Calculated properties

According to PBEsol, Hf2NiFeO6 in R3 (+4.5% isotropic strain within the (0001) plane) has a calculated band gap of 0.00 eV.
At the PBEsol level, BiLiTl2Cl6 in P4/mmm (fixed Cs2LiBiCl6 cell) shows a calculated band gap of 1.62 eV.
At the PBE+D3 level, mercuric phosphide in Pn-3m shows a calculated band gap of 0.00 eV.
At the PBE level, a sheet of NiBiSbTe4 shows a calculated band gap of 0.00 eV.
At the HSE06@PBE level, HfZrO4 in R-3m shows a calculated band gap of 5.48 eV.
At the PBE+D3(BJ) level, TaWS2Se2 in P-6m2 (applied [11-20]–[0001] shear of +2.25%) shows a calculated band gap of 0.00 eV.
According to HSE06, MnSbS3 in R-3 (-0.8% biaxial strain in the (0001) plane) has a calculated band gap of 0.43 eV.
At the HSE06@PBE level, Li2AsPS6 in Cm (+2% isotropic strain within the (100) plane) shows a calculated band gap of 2.55 eV.